According to TASK, a neutral silver-on-manganese antisite (Ag_Mn) in MnAg2MgO4 in P2/m (32-site supercell) has a net spin moment of the cell of 9.922 μB and a largest spin moment on one atom of 3.156 μB.

According to SCAN+rVV10, CuHf2Ge(010) surface in P2_1/m (3.7 Å thick film) (remark: doubtful: it includes the strain energy of another functional's geometry) has a surface energy of 2.30 J/m2.

According to DFT (PBEsol), Pt5Fe3 in P2/m has a density of states within about 0.4 eV of the Fermi level of 0.873 states/eV per atom and a largest spin moment on one atom of 3.098 μB.

At the SOGGA level, the (010) surface of CuGeNO in Pmc21 (20.2 Å film) shows a theoretical band gap of 0.59 eV.

According to rVV10, a neutral bismuth self-interstitial (Bi_i) in BiZr6Sb in Pm-3 (supercell size: 32 atoms, reference: pure elements) (remark: doubtful: it includes the strain energy of another functional's geometry) has a formation energy of 3.70 eV.

At the DFT-LDA level, AgYSe2(11-20) surface in P-3m1 (8.0 Å thick film) shows an ionization energy of 5.62 eV.

At the BLYP level, Cs4RhO4 in C2/m shows a largest spin moment on one atom of 1.532 μB.

According to OFR2, a hafnium substitutional (Hf_Sn) in gray tin (Sn) (1/32 substitution) has a density of states within about 0.4 eV of the Fermi level of 0.104 states/eV per atom.

At the r2SCAN meta-GGA level, the (010) surface of Ga5P4Sb in Cm (5.9 Å film) shows a surface energy of 0.82 J/m2.

At the r2SCAN meta-GGA level, Mn substituting for Cr in Cr2B in I4/mcm (1 in 16) shows a lattice constant a of 5.104 Å, a lattice constant c of 4.232 Å, a mean distance from the doped site to its 15 nearest neighbours of 2.500 Å and a change in volume per atom of -0.474 %.

At the r2SCAN+D3(BJ)-ATM level, a neutral vacancy on the arsenic sublattice (V_As) (site 3 of 3) in Ga5InAs3Sb3 in Pmm2 (supercell size: 24 atoms, reference: pure elements) shows a formation energy of 3.36 eV.

According to DFT (PBEsol), ZnCu5O8 in F-43m has a density of states within about 0.4 eV of the Fermi level of 0.689 states/eV per atom, a spin polarisation near the Fermi level of 27.86 % and a largest spin moment on one atom of 0.677 μB.

According to SevenNet-0 (machine-learned potential), a neutral vacancy on the strontium sublattice (V_Sr) in Al7Ag2CaSr2 in C2/m (supercell size: 36 atoms, reference: pure elements) has a formation energy of 1.20 eV.

At the r2SCAN-L level, Pt2Nb3Ti4 in P-3m1 (remark: doubtful: it includes the strain energy of another functional's geometry) shows a formation energy of -0.47 eV/atom.

At the DFT (PBEsol) level, Sn5Se6(010) surface in C2/m (6.1 Å thick film) shows a theoretical band gap of 0.00 eV.

According to DFT (PBEsol), the (11-20) surface of Ca2NH in R-3m (7.1 Å film) has a theoretical smallest direct gap of 1.404 eV.